According to HSEsol, Ag2Pt3Pd3 [P2/m] has an average volume per atom of 15.0 Å³ per atom. According to HSE06 hybrid DFT, Ta2NbSi3C6 [P3m1] has a theoretical band gap Eg of 0.00 eV. At the MACE-MPA-0 (machine-learned potential) level, Pd5Ti [Cmmm] shows a frequency of the lowest Γ-point optical mode (negative values denote imaginary frequencies) of 108.8 cm⁻¹. At the r2SCAN meta-GGA level, K2CdTiO4 [I-4] shows a static dielectric constant ε0 of 11.2. At the rMS-RPBEl level, VZrHf2N2 [Pm] (in the Hf2TiVN2 lattice) shows a DOS within ~0.2 eV of EF of 0.410 states/eV per atom. At the optPBE-vdW level, ordered AgIn0.5Al0.5TeSe [P1] shows a me* of 0.06 m0. According to r2SCAN+D3(BJ), Al2MgSe4 [I-4] (remark: doubtful) has a harmonic mean of the directional hole effective masses of 1.101 m0. According to DFT (PBEsol), CdCu2O3 [Pmmn] has a formation energy of -0.72 eV atom⁻¹.